Computed values

CGeSc2Y (P4/mmm, #123) / r2SCAN / 4d-projected local density of states at the Fermi level per eV per yttrium atom: 0.59 / 3d-projected local density of states at the Fermi level per eV per scandium atom: 0.79 / 4s-projected local density of states at the Fermi level per eV per germanium atom: 0.006 / 4p-projected local density of states at the Fermi level per eV per germanium atom: 0.017 / 2p-projected local density of states at the Fermi level per eV per carbon atom: 0.036
Y4PSeS2 (P2/m) / r2SCAN / 4d-projected local density of states at the Fermi level per eV per yttrium atom: 0.61 / 3p-projected local density of states at the Fermi level per eV per phosphorus atom: 0.068 / 4p-projected local density of states at the Fermi level per eV per selenium atom: 0.075 / 3p-projected local density of states at the Fermi level per eV per sulfur atom: 0.063
Sn6TmV6 (P6/mmm, #191) / r2SCAN / 5d-projected local density of states at the Fermi level per eV per thulium atom: 0.14 / 3d-projected local density of states at the Fermi level per eV per vanadium atom: 0.50 / 5s-projected local density of states at the Fermi level per eV per tin atom: 0.010 / 5p-projected local density of states at the Fermi level per eV per tin atom: 0.091
Al9Ir4Sc11 (Cmmm, #65) / r2SCAN / 3d-projected local density of states at the Fermi level per eV per scandium atom: 0.55 / 5d-projected local density of states at the Fermi level per eV per iridium atom: 0.24 / 3p-projected local density of states at the Fermi level per eV per aluminum atom: 0.29
Mg4AuGa3 (P4/mmm) / r2SCAN / 5d-projected local density of states at the Fermi level per eV per gold atom: 0.062 / 4s-projected local density of states at the Fermi level per eV per gallium atom: 0.095 / 4p-projected local density of states at the Fermi level per eV per gallium atom: 0.44
Be5Fe (F-43m, #216) / r2SCAN / 3d-projected local density of states at the Fermi level per eV per iron atom: 1.19
NbCo6Ga5 (Cmmm) / r2SCAN / 4d-projected local density of states at the Fermi level per eV per niobium atom: 0.44 / 3d-projected local density of states at the Fermi level per eV per cobalt atom: 0.41 / 4s-projected local density of states at the Fermi level per eV per gallium atom: 0.021 / 4p-projected local density of states at the Fermi level per eV per gallium atom: 0.13
GaHf2Rh3 (P-3m1, #164) / r2SCAN / 5d-projected local density of states at the Fermi level per eV per hafnium atom: 0.51 / 4d-projected local density of states at the Fermi level per eV per rhodium atom: 0.89 / 4s-projected local density of states at the Fermi level per eV per gallium atom: 0.047 / 4p-projected local density of states at the Fermi level per eV per gallium atom: 0.48